DFT results

hexagonal In1 Sc1 Zr1 (P63/mmc, No. 194), (10-10) face, 13.0 Å thick layer | HSEsol+SOC (remark: doubtful: the cells may differ in a second way, such as a distortion that only some of them made, so their differences needn't come from the stated change) | density of states within about 0.2 eV of the Fermi level 1.013 states/eV per atom
rhombohedral O12 Sc6 Ta1 (R-3, No. 148), (11-20) face, 9.2 Å thick layer | HSE06 | ionization potential 6.31 eV
In2PAs (P3m1), Sb substituting for P (site 3 of 4), 1 in 12 | HSE06 | theoretical widest gap near the Fermi level 0.740 eV | theoretical gap between filled and empty levels 0.740 eV
cubic F6 Ge1 Tl2 (Fm-3m, No. 225) | r²SCAN-L | theoretical smallest direct gap 4.977 eV
WNbS4 (P-6m2), Fe substituting for Nb, 1 in 4 | SevenNet-l3i5 (machine-learned potential) (remark: doubtful: it includes the strain energy of another functional's geometry) | substitution energy 1.73 eV
monoclinic Li1 O3 Ru1 (C2/m, No. 12), N on the O site (N_O) (site 2 of 2), N doping level: 16.7% | PBEsol+DMFT | largest lasting moment of a d shell in the paramagnet 0.521 μB | largest instantaneous moment of a d shell 1.711 μB
HfNiSi2 (P4/nmm), (100) surface, 14.6 Å film | r²SCAN+rVV10 | work function 4.51 eV
triclinic C2 Ge4 Si5 Sn1 (P1, No. 1), neutral vacant Si site (Va_Si) (site 3 of 5), 24-atom supercell, elemental reference states | PBEsol (remark: doubtful: it relaxed to a cell whose proportions differ from the given one's by over 8%) | formation energy 0.80 eV
monoclinic Fe5 Ni6 Si1 (C2/m, No. 12), neutral vacant Ni site (Va_Ni) (next to 6 Fe, 4 Ni and 2 Si), 24-atom supercell, elemental reference states | r²SCAN | formation energy 1.70 eV
AgVO3 (P1) | SCAN0 | theoretical widest gap near the Fermi level 3.729 eV | theoretical gap between filled and empty levels 3.729 eV
tetragonal B2 Fe2 Gd1 (I4/mmm, No. 139), (100) face, 7.2 Å thick layer | HISS (remark: doubtful: it includes the strain energy of another functional's geometry) | surface energy 1.50 J/m²
tetragonal Ir8 Mg1 (I4/mmm, No. 139) | HSE06 | theoretical band gap 0.00 eV
tetragonal Hf1 O16 Si4 Ti1 Zr2 (P-4m2, No. 115) | PBEsol (remark: doubtful) | mean electron effective mass 2.93 electron masses
monoclinic Pt1 S2 Se2 V1 (C2/m, No. 12), 2D sheet, 2L | r²SCAN+D3(BJ) | work function 5.71 eV
hexagonal Al1 C2 Cr1 Ti4 (P-6m2, No. 187) | PBEsol | net magnetic moment 0.26 μB per atom
Cu2 P1, slab model of the (111) surface, approx. thickness 12 Å, Pd instead of the outermost Cu | r²SCAN | work function 4.41 eV